Q: What does r2SCAN give for tetragonal NiIrCu2 in #99?
A: The site moments (Ni) is 0.74 μB and the site moments (Ir) is 0.67 μB.

Q: What does r2SCAN+U give for monoclinic Cr2(PO4)(P2O7) in #15?
A: The site moments (Cr) is 2.12 μB.

Q: What does r2SCAN+rVV10 give for orthorhombic Sr3MnAs3 in #62?
A: The site moments (Mn) is 3.94 μB.

Task: estimate the r2SCAN result for Sc6MnSn2 in P-62m.
Answer: site moments (Mn) -3.50 μB and site moments (Sn) -0.05 μB

Task: estimate the r2SCAN result for orthorhombic Cr2MnCo in #47.
Answer: site moments (Mn) 3.26 μB and site moments (Co) 1.26 μB

Q: What does r2SCAN give for tetragonal Mn2Co2NiPtGa2 in #115?
A: The site moments (Mn) is 3.49 μB, the site moments (Ni) is 0.58 μB, the site moments (Pt) is 0.21 μB and the site moments (Ga) is -0.06 μB.

Q: What does r2SCAN give for tetragonal K4NpF10 in #87?
A: The site moments (Np) is 1.23 μB.

Task: estimate the r2SCAN result for trigonal MnCo2 in #164.
Answer: site moments (Mn) 3.40 μB and site moments (Co) 2.03 μB

Task: estimate the r2SCAN result for tetragonal Ac3Cu2AmO8 in #99.
Answer: site moments (Am) 5.16 μB

Q: What does r2SCAN give for monoclinic Co3RhIr2 in #11?
A: The site moments (Rh) is 0.67 μB.

Q: What does r2SCAN give for tetragonal Co3Al in #123?
A: The site moments (Al) is -0.06 μB.

Q: What does r2SCAN give for orthorhombic Fe2CoSi in #71?
A: The site moments (Fe) is 2.60 μB, the site moments (Co) is 1.45 μB and the site moments (Si) is -0.08 μB.

Task: estimate the r2SCAN result for tetragonal Sc5FeCu4 in #123.
Answer: site moments (Fe) 2.48 μB

Task: estimate the r2SCAN+U result for Cs2VO(P2O7) in Pnma.
Answer: site moments (V) 0.71 μB

Q: What does r2SCAN+U give for MgNi2O4 in Cmcm?
A: The site moments (Ni) is 1.13 μB.

Task: estimate the r2SCAN result for monoclinic P3TeO9 in #9.
Answer: site moments (Te) 0.19 μB

Q: What does r2SCAN give for tetragonal CdPa4O10 in #87?
A: The site moments (Pa) is 0.40 μB.

Q: What does r2SCAN+U give for tetragonal MnGe2O6 in #136?
A: The site moments (Mn) is 2.60 μB.

Task: estimate the r2SCAN result for monoclinic NiRh3Pt4 in #12.
Answer: site moments (Ni) 1.14 μB

Task: estimate the r2SCAN result for hexagonal La2Co2Br in #187.
Answer: site moments (La) -0.11 μB

Task: estimate the r2SCAN+U result for cubic EuCrAmZrO6 in #216.
Answer: site moments (Eu) 6.61 μB, site moments (Cr) 2.32 μB and site moments (Am) 6.14 μB

Task: estimate the r2SCAN result for orthorhombic Co2Ni in #62.
Answer: site moments (Ni) 0.71 μB

Q: What does r2SCAN give for hexagonal Y6FeGe2 in #189?
A: The site moments (Fe) is -2.84 μB.

Task: estimate the r2SCAN+U+rVV10 result for monoclinic CsScCrCl6 in #5.
Answer: site moments (Cr) 3.45 μB